Simulation summary

[transition-state theory on optB88-vdW//r2SCAN+rVV10 (no better than guessing on published processes)] bare Mo(110) versus amorphous Si3N4 with 4.3 NH2 and 4.3 NH per nm², initial uptake of MoO2Cl2 after the inhibitor 1,2,4-triazole (100 Pa; a full layer wherever it stays), precursor at 10 Pa (remark: r2SCAN+rVV10 missed its lab check on sticking probabilities; first steps on ideal surfaces, not a film's selectivity; one patch of a glass that a learned potential made; the slab has a lower form; this approach missed its lab check on selectivity; uptake on Mo(110) may be too high): log10 of the uptake rate on Mo(110) over that on Si3N4 (400 °C) = 8.0